Relaxed structures from a DFT study of these cases:
- C on O's site with added H near the interface of amorphous Al2O3 on amorphous InGaZn4O7
- C on O's site near the interface of amorphous Al2O3 on amorphous InGaZn4O7

They can include metastable forms and reference structures, such as a clean host or a free molecule. Learned potentials proposed many of the starting structures, and made any amorphous part.

A periodic cell (Al52CGa11HIn11O154Zn44, charge +5), relaxed in r2SCAN:
274
Lattice="11 0 0 0 11 0 0 0 25.5228" pbc="T T T"
Al 3.649 1.325 0.023
Zn 3.634 4.371 0.042
O 2.21 0.296 0.052
Zn 0.567 1.31 0.094
O 5.655 3.982 0.174
Zn 2.408 6.814 0.209
O 8.558 7.6 0.319
Zn 5.057 8.582 0.309
Al 10.667 4.581 0.352
Zn 10.57 7.869 0.357
Ga 6.696 0.477 0.481
In 7.343 5.657 0.484
O 7.05 9.701 0.639
O 3.215 8.774 0.763
Zn 8.643 2.348 1.413
O 5.978 7.127 1.356
O 3.049 5.552 1.478
O 4.006 1.885 1.691
O 10.445 1.574 1.812
O 6.885 1.362 2.111
O 7.811 4.046 2.142
O 0.847 7.593 2.097
In 7.682 8.356 2.104
O 10.779 4.531 2.183
In 5.728 3.205 2.257
Zn 4.514 6.459 2.438
Zn 2.366 8.854 2.527
Zn 1.386 5.705 2.563
Zn 10.711 10.855 2.6
Ga 3.052 0.964 2.973
O 9.498 9.35 3.003
O 1.673 10.668 2.975
Zn 0.331 2.759 3.17
O 4.999 4.873 3.461
O 7.963 6.649 3.458
O 3.708 7.831 3.595
Zn 10.697 7.81 3.589
In 9.08 4.874 3.656
Zn 6.199 0.63 3.754
O 2.16 2.384 3.829
O 4.37 10.899 3.781
O 6.931 9.124 3.927
O 5.342 2.431 4.338
Zn 4.99 9.002 4.405
O 1.965 5.402 4.459
Ga 8.789 10.197 4.585
In 3.426 3.837 4.674
O 10.331 0.273 4.754
O 10.194 3.349 4.756
O 10.19 6.357 4.864
O 1.052 8.536 4.902
Zn 5.891 5.525 5.044
Ga 7.707 7.688 4.964
Zn 1.153 10.508 4.958
O 7.55 0.431 5.13
Zn 2.613 7.221 5.097
Zn 4.24 0.409 5.687
In 0.334 4.865 5.839
Zn 9.551 1.725 5.917
O 7.7 4.5 5.918
O 6.306 7.124 5.923
O 8.913 8.783 5.882
In 6.317 2.878 6.137
O 2.385 0.224 6.234
O 4.722 9.562 6.239
O 4.711 4.419 6.26
In 10.783 8.063 6.489
O 1.794 3.652 6.736
O 3.224 7.311 6.912
Zn 6.948 0.075 7.019
O 5.267 1.325 7.039
Zn 1.592 1.724 7.033
O 7.966 1.849 7.215
C 8.012 4.881 7.259
H 7.928 5.976 7.303
Zn 2.992 9.523 7.334
Zn 5.618 8.291 7.384
O 0.406 6.315 7.457
O 10.761 1.392 7.555
O 9.308 4.518 7.65
Zn 4.261 5.728 7.61
O 1.002 9.151 7.8
O 7.048 4.351 8.151
O 6.738 9.683 8.34
Zn 1.93 7.177 8.354
Zn 4.176 1.208 8.616
Zn 9.992 2.799 8.595
Ga 2.017 3.924 8.582
Zn 0.217 10.744 8.596
O 5.466 6.825 8.702
O 2.546 2.178 8.928
Zn 7.129 2.45 8.854
Zn 10.289 5.718 9.004
O 3.856 10.317 8.978
O 3.102 5.224 9.173
O 0.36 4.016 9.451
O 9.572 10.314 9.632
Zn 6.643 5.612 9.682
In 8.102 8.863 9.659
O 5.759 1.548 9.885
O 2.62 7.741 10.04
O 8.715 2.31 10.098
O 7.998 6.907 10.115
Zn 5.596 10.387 10.105
O 1.153 0.064 10.302
O 10.694 7.017 10.331
Zn 4.606 7.459 10.256
Ga 8.688 0.551 10.774
In 2.803 9.771 10.777
In 2.125 1.8 11.027
O 6.607 4.052 11.139
O 7.325 10.335 11.131
Zn 3.481 5.121 11.23
Ga 1.251 7.285 11.219
O 4.775 9.024 11.334
Ga 5.373 2.524 11.4
Zn 0.437 4.451 11.439
O 3.711 3.245 11.501
Ga 8.367 3.586 11.458
Zn 10.798 10.07 11.464
O 9.56 4.91 11.698
Zn 9.139 6.943 11.727
O 3.574 0.468 11.769
O 4.995 6.222 11.826
O 1.773 5.745 12.106
O 1.224 8.901 12.065
O 9.76 0.518 12.221
O 0.707 2.719 12.205
O 9.423 8.735 12.504
Zn 6.418 5.44 12.853
O 8.38 2.574 12.977
Zn 4.801 7.919 13.011
Zn 7.796 9.682 13.029
O 5.686 1.643 13.064
Ga 10.204 2.042 13.249
Al 4.171 0.55 13.412
O 8.052 6.302 13.532
Zn 10.979 8.619 13.715
Zn 9.676 5.326 13.835
O 3.043 7.541 13.831
O 6.435 8.395 14.047
Zn 4.319 3.304 14.135
Al 2.031 6.077 14.056
O 0.2 6.688 14.14
Ga 7.034 2.397 14.231
Zn 1.633 2.652 14.207
O 2.72 4.415 14.229
O 3.266 1.67 14.304
O 6.188 4.114 14.286
O 4.262 9.983 14.298
O 0.28 1.216 14.411
O 10.422 3.698 14.381
O 7.219 10.743 14.558
O 1.248 9.612 14.827
Al 2.878 8.915 14.937
Al 7.619 7.359 14.964
Al 5.823 9.811 15.254
Al 0.381 10.978 15.581
O 7.803 1.911 15.81
O 9.161 7.816 15.764
O 1.755 6.016 15.919
O 9.707 10.411 15.926
Al 8.136 0.198 16.003
O 4.315 5.707 15.979
Al 0.124 6.76 16.012
Al 10.739 3.764 16.114
Al 2.915 4.48 16.148
Al 5.889 4.811 16.084
O 1.476 3.251 16.239
O 4.658 3.261 16.156
O 6.791 6.414 16.154
O 5.362 0.171 16.536
O 10.089 5.414 16.523
O 3.213 8.411 16.577
O 6.505 8.936 16.654
O 7.396 4.181 16.982
Al 9.745 8.973 16.984
O 0.89 0.531 17.083
Al 4.859 1.795 17.126
O 0.35 8.208 17.063
O 9.839 2.873 17.261
Al 3.56 6.512 17.426
Al 1.616 1.992 17.537
Al 7.954 2.548 17.58
Al 8.596 5.335 17.561
O 7.757 0.055 17.745
Al 6.459 7.469 17.768
Al 1.944 8.659 17.831
O 3.292 1.538 17.919
O 3.051 4.753 17.908
Al 6.113 10.263 17.976
O 6.176 2.349 18.231
O 5.084 6.517 18.4
O 7.83 6.612 18.515
O 2.456 7.208 18.627
O 9.48 9.442 18.674
O 2.238 10.043 18.841
O 1.101 2.945 18.922
O 5.952 8.814 19.023
O 8.792 1.919 19.142
Al 10.215 3.067 19.134
O 9.207 4.583 19.109
O 5.103 0.137 19.31
Al 8.962 0.155 19.271
Al 3.339 0.358 19.251
Al 2.511 4.188 19.463
Al 5.747 3.111 19.748
O 3.935 3.112 20.085
O 6.481 4.704 20.072
O 1.153 5.285 20.081
Al 5.216 5.943 20.071
O 0.735 8.406 20.149
Al 10.007 8.524 20.079
Al 8.204 5.629 20.153
O 10.694 0.24 20.282
Al 2.027 6.962 20.33
Al 1.209 10.136 20.422
O 9.312 7.024 20.472
Al 5.029 8.671 20.544
O 3.593 5.595 20.633
O 7.77 10.794 20.582
O 2.464 0.438 20.804
Al 6.116 0.351 20.839
O 10.558 3.011 20.977
O 3.304 8.359 20.974
O 5.879 2.06 21.165
O 5.869 7.193 21.166
Al 0.602 4.344 21.436
Al 10.768 1.405 21.697
O 9.546 9.182 21.692
O 5.316 9.996 21.659
Al 4.202 2.614 21.83
O 8.43 5.521 22.023
O 2.216 3.747 22.081
O 1.838 6.632 22.144
Al 9.049 7.275 22.206
Al 8.401 10.458 22.263
O 0.981 10.052 22.381
Al 3.307 5.352 22.495
Al 2.369 0.304 22.596
O 9.273 1.079 22.568
Al 2.963 8.089 22.735
O 3.964 1.147 22.819
O 4.698 4.063 22.79
O 6.86 0.309 23.047
O 1.081 1.598 23.008
O 10.838 4.788 23
Al 5.974 7.241 23.031
O 7.664 7.885 23.058
O 4.212 6.862 23.161
Al 9.005 4.538 23.32
O 10.432 7.48 23.335
O 7.588 3.349 23.371
Al 10.621 9.31 23.374
Al 5.095 10.576 23.384
O 3.282 9.838 23.516
Al 7.936 1.637 23.563
Al 0.822 6.347 23.651
Al 1.672 3.273 23.802
Al 6.06 4.171 23.876
O 8.965 9.902 23.958
O 2.34 5.118 24.123
O 6.497 5.843 24.08
O 5.804 8.87 24.105
O 1.923 7.869 24.224
Al 7.72 8.826 24.596
O 3.064 2.743 24.785
Al 2.132 9.553 25.015
O 5.084 0.389 25.112
O 9.056 4.707 25.127
O 0.302 9.557 25.12
O 0.437 3.177 25.159
O 8.056 1.492 25.301
O 0.387 6.118 25.45

A periodic cell (Al52CGa11HIn11O154Zn44, charge +5), relaxed in r2SCAN:
274
Lattice="11 0 0 0 11 0 0 0 25.5228" pbc="T T T"
O 2.161 0.31 0.031
Al 3.6 1.341 -0.002
Zn 0.543 1.346 0.087
O 5.57 3.988 0.12
Zn 10.393 7.871 0.057
O 8.456 7.622 0.249
Al 10.636 4.601 0.344
Zn 2.211 6.986 0.442
Zn 5.073 8.587 0.371
Ga 6.643 0.493 0.46
In 7.301 5.665 0.451
O 6.985 9.714 0.624
O 3.228 8.847 0.79
Zn 8.606 2.38 1.333
O 3 5.565 1.458
O 6.015 7.113 1.477
O 3.958 1.867 1.668
O 10.41 1.654 1.793
O 7.723 4.073 1.979
O 6.823 1.398 2.099
In 7.73 8.405 2.106
In 5.623 3.184 2.19
O 10.75 4.544 2.18
O 1.047 7.572 2.166
Zn 4.475 6.395 2.45
Zn 1.388 5.668 2.628
Zn 2.512 8.927 2.619
Zn 10.714 10.977 2.646
O 9.486 9.517 2.914
Ga 3.051 0.953 2.992
O 1.64 10.674 3.018
Zn 0.371 2.799 3.136
O 4.859 4.733 3.405
O 8.732 6.885 3.358
Zn 10.631 7.964 3.35
Zn 6.189 0.318 3.559
In 8.973 4.709 3.573
O 3.794 7.794 3.672
O 4.311 10.745 3.667
O 2.139 2.382 3.818
O 6.964 9.411 3.761
O 5.045 2.217 4.496
O 1.886 5.431 4.532
Zn 5.191 8.856 4.452
Ga 8.684 10.199 4.571
O 10.286 3.386 4.749
O 10.306 0.239 4.781
In 3.39 3.782 4.783
O 0.907 8.432 4.872
O 7.482 4.374 4.979
Zn 5.866 5.447 4.971
Zn 1.139 10.429 4.993
Zn 2.578 7.243 5.1
O 7.473 0.546 5.179
Ga 8.223 7.245 5.159
Zn 4.345 0.59 5.538
O 6.459 7.172 5.621
O 9.737 6.285 5.7
In 6.699 2.64 5.769
Zn 9.748 1.708 5.929
In 0.326 4.865 5.88
O 8.895 8.851 5.885
O 2.52 0.183 6.17
O 4.7 4.51 6.24
O 5.04 9.725 6.209
In 10.756 8.028 6.569
O 1.822 3.595 6.711
O 3.391 7.522 6.867
Zn 6.688 10.743 6.854
Zn 1.71 1.646 7.07
O 5.594 1.429 7.175
O 8.325 2.269 7.17
Zn 5.727 8.15 7.267
Zn 3.186 9.586 7.269
H 7.728 5.94 7.55
O 0.625 6.249 7.527
O 10.891 1.36 7.599
Zn 4.306 5.701 7.625
O 1.036 9.15 7.762
C 7.929 4.994 8.063
O 9.133 4.67 8.265
Zn 2.061 7.301 8.288
O 6.756 9.553 8.383
Ga 2.064 3.922 8.546
O 6.938 4.321 8.453
Zn 4.282 1.242 8.582
Zn 7.066 2.205 8.647
Zn 9.956 2.711 8.61
Zn 0.24 10.698 8.614
O 5.503 6.804 8.691
O 2.647 2.185 8.905
O 3.899 10.349 8.957
Zn 10.578 5.752 9.125
O 3.132 5.237 9.16
O 0.426 3.945 9.459
In 8.145 8.823 9.72
O 9.597 10.291 9.661
O 5.797 1.486 9.945
O 2.611 7.783 10.039
O 8.652 2.255 10.079
Zn 6.398 5.728 10.125
Zn 4.575 7.576 10.143
Zn 5.644 10.376 10.098
O 1.173 0.088 10.304
O 7.891 6.926 10.303
O 10.678 7.119 10.396
Ga 8.685 0.531 10.792
In 2.817 9.822 10.772
In 2.154 1.831 10.998
Zn 3.489 5.129 11.195
O 7.346 10.302 11.163
O 6.606 4.028 11.287
Ga 1.27 7.326 11.252
O 4.772 9.04 11.326
Ga 5.394 2.5 11.423
Ga 8.382 3.551 11.424
O 3.739 3.257 11.495
Zn 0.464 4.422 11.475
Zn 10.825 10.084 11.489
O 9.584 4.879 11.687
O 5.072 6.214 11.721
O 3.579 0.495 11.788
Zn 9.141 6.933 11.8
O 1.793 5.754 12.086
O 1.269 8.94 12.096
O 9.772 0.517 12.228
O 0.741 2.696 12.226
O 9.453 8.739 12.551
Zn 6.426 5.414 12.928
O 8.401 2.577 12.983
Zn 4.826 7.931 12.977
O 5.687 1.636 13.099
Zn 7.821 9.674 13.051
Ga 10.216 2.033 13.259
Al 4.174 0.547 13.432
O 8.068 6.282 13.563
Zn 10.997 8.629 13.742
Zn 9.689 5.3 13.838
O 3.077 7.521 13.815
O 6.442 8.375 14.045
Al 2.047 6.068 14.062
O 0.216 6.681 14.131
Ga 7.054 2.395 14.231
Zn 1.643 2.63 14.219
Zn 4.322 3.285 14.154
O 2.725 4.404 14.227
O 3.275 1.65 14.349
O 6.186 4.099 14.332
O 4.275 9.966 14.289
O 0.286 1.198 14.42
O 10.443 3.684 14.387
O 7.226 10.728 14.568
Al 2.898 8.896 14.928
O 1.272 9.605 14.85
Al 7.625 7.353 14.982
Al 5.829 9.801 15.256
Al 0.39 10.97 15.598
O 7.81 1.904 15.812
O 9.171 7.801 15.771
O 1.76 6.015 15.918
O 9.713 10.397 15.925
Al 8.145 0.191 16.005
O 4.313 5.702 15.975
Al 0.124 6.753 16.008
Al 10.742 3.758 16.123
Al 5.882 4.805 16.11
O 1.477 3.246 16.246
O 4.635 3.263 16.178
Al 2.921 4.465 16.156
O 6.794 6.405 16.164
O 5.353 0.159 16.533
O 10.088 5.407 16.522
O 3.225 8.396 16.57
O 6.518 8.927 16.65
O 7.39 4.176 16.996
Al 9.748 8.963 16.987
O 0.865 0.538 17.105
Al 4.846 1.784 17.125
O 0.353 8.202 17.06
O 9.832 2.87 17.265
Al 3.552 6.508 17.42
Al 1.605 1.995 17.551
Al 7.944 2.541 17.581
Al 8.591 5.336 17.562
O 7.752 0.052 17.742
Al 6.452 7.465 17.771
Al 1.949 8.655 17.818
O 3.28 1.53 17.915
O 3.037 4.757 17.911
Al 6.108 10.26 17.974
O 6.166 2.337 18.224
O 5.08 6.5 18.388
O 7.827 6.615 18.519
O 2.459 7.213 18.624
O 9.465 9.434 18.669
O 2.237 10.04 18.826
O 1.087 2.954 18.931
O 5.925 8.808 19.011
O 8.773 1.919 19.142
Al 10.198 3.068 19.131
O 9.198 4.587 19.111
Al 3.333 0.354 19.243
O 5.095 0.134 19.305
Al 8.949 0.154 19.267
Al 2.5 4.204 19.474
Al 5.741 3.104 19.741
O 3.929 3.113 20.067
O 6.47 4.698 20.065
O 1.127 5.307 20.068
Al 5.196 5.93 20.061
O 0.721 8.415 20.128
Al 9.996 8.517 20.07
Al 8.189 5.632 20.151
O 10.672 0.248 20.26
Al 2.007 6.979 20.323
Al 1.193 10.147 20.396
O 9.311 7.018 20.48
Al 5 8.664 20.532
O 3.566 5.591 20.614
O 7.747 10.78 20.568
Al 6.096 0.343 20.842
O 2.445 0.449 20.783
O 10.521 3.021 20.972
O 3.281 8.361 20.974
O 5.844 7.186 21.143
O 5.864 2.054 21.16
Al 0.568 4.359 21.413
Al 10.737 1.412 21.68
O 9.54 9.187 21.682
O 5.287 9.986 21.653
Al 4.176 2.612 21.809
O 2.185 3.741 22.031
O 8.395 5.534 22.023
O 1.81 6.657 22.136
Al 9.025 7.279 22.208
Al 8.367 10.445 22.248
O 0.96 10.069 22.342
O 9.239 1.072 22.545
Al 3.276 5.347 22.471
Al 2.338 0.314 22.575
Al 2.948 8.08 22.746
O 3.933 1.148 22.799
O 4.665 4.064 22.759
O 6.826 0.297 23.026
O 1.047 1.604 22.985
O 10.812 4.804 22.977
Al 5.941 7.24 23.007
O 7.621 7.925 23.007
O 4.19 6.841 23.128
Al 8.985 4.538 23.303
Al 10.602 9.349 23.321
O 7.558 3.354 23.357
O 10.415 7.496 23.356
Al 5.048 10.572 23.373
Al 7.896 1.638 23.529
O 3.245 9.844 23.504
Al 0.849 6.341 23.665
Al 1.632 3.283 23.767
Al 6.019 4.177 23.855
O 8.932 9.899 23.942
O 2.275 5.098 24.072
O 6.473 5.85 24.055
O 5.751 8.851 24.111
O 1.939 7.849 24.261
Al 7.642 8.856 24.56
O 3.015 2.759 24.766
Al 2.116 9.563 25.014
O 5.04 0.408 25.082
O 0.392 3.199 25.131
O 9.038 4.734 25.097
O 0.28 9.558 25.062
O 8.011 1.48 25.268
Zn 3.554 4.441 25.505
O 0.337 6.152 25.459

A periodic cell (Al52CGa11HIn11O154Zn44, charge +7), relaxed in r2SCAN:
274
Lattice="11 0 0 0 11 0 0 0 25.5228" pbc="T T T"
Al 3.654 1.346 0.008
O 5.523 3.886 0.12
Zn 3.55 4.316 0.066
O 2.208 0.327 0.183
Zn 0.566 1.355 0.152
O 8.591 7.67 0.244
Al 10.605 4.551 0.307
O 0.369 9.567 0.331
Ga 6.751 0.507 0.372
Zn 5.22 8.759 0.447
In 7.456 5.791 0.509
Zn 10.608 7.783 0.595
O 7.134 9.742 0.627
O 3.325 8.775 0.774
Zn 8.679 2.366 1.312
O 3.119 5.752 1.278
O 6.081 7.213 1.494
O 4.008 1.83 1.701
O 10.394 1.432 1.882
O 6.879 1.418 1.997
O 7.784 4.045 1.979
Zn 10.86 10.44 1.986
O 10.83 4.403 2.11
In 7.81 8.38 2.149
In 5.741 3.233 2.162
Zn 1.384 5.755 2.221
Zn 4.527 6.481 2.398
O 0.755 7.571 2.416
Zn 2.348 8.697 2.463
Ga 2.925 0.886 2.875
O 8.792 6.724 2.92
Zn 0.396 2.696 3.067
O 9.589 9.415 3.135
O 1.592 10.541 3.068
Zn 5.95 0.55 3.378
O 5.027 4.856 3.369
In 9.072 4.751 3.51
H 9.268 1.219 3.571
O 3.818 7.865 3.641
O 6.843 9.719 3.661
O 2.181 2.339 3.789
Zn 10.413 7.59 3.846
O 4.19 10.834 3.801
O 2.024 5.423 4.269
O 8.794 0.988 4.394
O 5.3 2.271 4.362
Zn 5.077 9.072 4.401
Ga 8.484 10.186 4.354
In 3.465 3.842 4.591
O 10.336 3.296 4.682
Zn 6.023 5.613 4.895
Zn 2.567 7.195 4.957
Zn 1.392 10.127 4.965
O 7.679 4.351 5.186
O 9.943 6.051 5.243
O 0.842 8.294 5.224
Zn 4.186 0.809 5.494
In 0.548 4.768 5.647
Zn 9.482 1.995 5.961
O 7.018 6.819 6.046
In 6.337 2.965 6.122
O 4.787 4.548 6.067
O 8.579 9.514 6.092
O 5.415 9.614 6.222
O 2.444 0.114 6.258
Ga 8.456 5.699 6.297
O 2.058 3.588 6.541
O 10.609 10.27 6.7
O 3.037 7.895 6.782
C 9.667 9.415 6.778
O 5.157 1.388 7.031
O 7.81 1.607 7.023
Zn 1.729 1.731 7.037
Zn 3.686 9.712 7.188
Zn 6.643 10.933 7.178
In 0.956 7.924 7.323
Zn 6.261 8.103 7.265
O 10.764 1.89 7.463
O 0.871 5.839 7.497
O 9.787 8.397 7.572
Zn 4.794 4.91 7.952
O 8.945 5.015 7.985
O 6.441 3.96 8.206
Ga 1.938 4.189 8.376
O 5.408 6.808 8.544
Zn 3.468 7.091 8.539
O 6.935 9.505 8.515
Zn 10.993 0.294 8.556
Zn 4.186 1.373 8.706
Zn 9.926 3.117 8.691
Zn 7.098 2.256 8.797
O 2.546 2.381 8.855
Zn 10.443 5.825 8.91
O 4.029 10.419 8.924
O 3.279 5.2 9.132
Zn 7.265 5.462 9.09
O 1.945 8.079 9.293
O 0.391 4.121 9.466
O 9.618 10.517 9.644
In 8.546 8.755 9.681
O 1.232 0.158 10.03
O 5.773 1.427 9.957
O 8.678 2.345 10.065
O 10.292 7.293 10.11
Zn 5.734 10.251 10.095
O 7.573 6.965 10.285
Zn 5.618 7.289 10.463
In 2.848 9.754 10.565
Ga 8.62 0.58 10.843
Ga 1.004 7.419 10.813
In 2.154 1.887 10.942
O 4.695 8.844 11.148
O 7.39 10.258 11.181
O 6.589 4.02 11.268
Zn 3.468 5.174 11.26
Ga 5.41 2.536 11.398
Zn 10.965 10.303 11.373
O 3.735 3.271 11.496
Ga 8.341 3.601 11.479
Zn 0.432 4.487 11.468
O 3.455 0.409 11.721
O 9.531 4.957 11.655
O 1.678 5.937 11.663
Zn 8.898 6.884 11.825
O 1.229 8.931 11.822
O 4.948 6.214 11.966
O 9.809 0.539 12.204
O 0.691 2.729 12.152
O 9.396 8.67 12.458
Zn 6.38 5.342 12.875
O 5.652 1.587 13.038
O 8.361 2.529 12.966
Zn 4.7 7.938 12.998
Zn 7.8 9.641 13.057
Ga 10.189 2.07 13.241
Al 4.107 0.562 13.343
Zn 0.02 8.593 13.543
O 7.994 6.259 13.584
O 2.966 7.597 13.838
Zn 9.665 5.369 13.883
O 6.369 8.385 14.034
Zn 4.252 3.345 14.077
O 3.218 1.718 14.21
Ga 6.984 2.334 14.209
Zn 1.59 2.691 14.171
O 2.64 4.493 14.163
Al 2.03 6.164 14.222
O 0.218 6.695 14.158
O 4.216 10.008 14.248
O 10.412 3.724 14.346
O 6.129 4.05 14.32
O 0.24 1.267 14.427
O 7.184 10.721 14.559
O 1.178 9.638 14.708
Al 2.818 8.994 14.914
Al 7.535 7.359 14.985
Al 5.759 9.814 15.234
Al 0.324 10.974 15.533
O 7.744 1.899 15.809
O 9.081 7.806 15.784
O 9.657 10.424 15.912
Al 8.082 0.193 16.005
O 4.253 5.702 15.985
O 1.726 6.041 16.019
Al 0.07 6.775 16.033
Al 10.697 3.758 16.091
Al 5.828 4.791 16.08
O 1.442 3.253 16.221
O 4.531 3.26 16.151
Al 2.902 4.429 16.179
O 6.737 6.391 16.175
O 5.297 0.172 16.518
O 10.025 5.411 16.486
O 3.146 8.486 16.546
O 6.388 8.91 16.65
O 0.892 0.486 17.03
O 7.33 4.167 16.97
O 0.3 8.237 17.044
Al 9.691 8.988 16.957
Al 4.794 1.792 17.117
O 9.802 2.855 17.23
Al 3.481 6.481 17.446
Al 1.558 1.969 17.507
Al 8.508 5.357 17.515
Al 7.903 2.551 17.563
O 7.684 0.015 17.738
Al 6.373 7.46 17.783
Al 1.901 8.682 17.803
O 3.235 1.553 17.932
O 3.005 4.736 17.937
Al 6.032 10.237 17.958
O 6.111 2.353 18.223
O 5.006 6.51 18.428
O 7.755 6.609 18.521
O 2.409 7.239 18.626
O 9.428 9.433 18.654
O 2.18 10.05 18.837
O 1.038 2.926 18.9
O 8.753 1.896 19.11
Al 10.158 3.067 19.097
O 9.128 4.565 19.057
O 5.886 8.807 19.053
Al 8.891 0.133 19.249
Al 3.278 0.361 19.246
O 5.037 0.132 19.287
Al 2.42 4.149 19.46
Al 5.681 3.123 19.737
Al 9.948 8.459 20.012
O 3.876 3.142 20.118
O 6.406 4.716 20.079
O 1.104 5.296 20.077
Al 8.13 5.592 20.116
Al 5.142 5.959 20.111
O 0.671 8.39 20.142
O 10.671 0.231 20.295
Al 1.982 6.969 20.334
Al 1.172 10.119 20.39
O 9.265 6.966 20.457
Al 4.951 8.689 20.576
O 7.703 10.803 20.571
O 3.518 5.656 20.686
O 2.429 0.413 20.814
Al 6.046 0.354 20.787
O 10.495 3.05 20.95
O 3.219 8.406 20.999
O 5.835 2.061 21.159
O 5.728 7.205 21.264
Al 0.518 4.39 21.435
Al 10.716 1.443 21.649
O 9.47 9.176 21.596
O 5.255 10.034 21.672
Al 4.189 2.643 21.853
O 8.316 5.496 22.012
O 2.12 3.775 22.088
O 1.751 6.683 22.188
Al 8.937 7.206 22.175
Al 8.367 10.485 22.233
O 1.024 9.906 22.382
O 9.21 1.117 22.495
Al 3.199 5.382 22.499
Al 2.354 0.302 22.595
Al 2.744 8.238 22.733
O 3.924 1.188 22.85
O 4.627 4.126 22.803
O 1.028 1.545 22.969
O 10.762 4.791 23.007
O 7.615 7.931 23.041
O 6.868 0.27 23.108
Al 5.888 7.32 23.117
Al 10.547 9.186 23.076
Al 8.94 4.522 23.294
O 4.048 6.987 23.34
O 10.35 7.432 23.271
O 7.493 3.374 23.362
Al 5.072 10.572 23.407
Al 7.894 1.676 23.503
O 3.226 9.899 23.592
Al 0.748 6.36 23.736
Al 1.581 3.238 23.762
Al 5.991 4.226 23.914
O 9.108 9.895 23.908
O 2.269 5.151 24.126
O 5.785 8.912 24.145
O 6.391 5.912 24.179
O 1.728 8.001 24.282
Al 7.81 8.86 24.579
O 2.932 2.725 24.807
O 5.084 0.396 25.116
O 0.325 3.136 25.089
O 9.005 4.701 25.083
O 8.138 1.489 25.223
Zn 3.094 6.877 25.188
Al 2.102 9.573 25.188
O 0.321 6.098 25.515
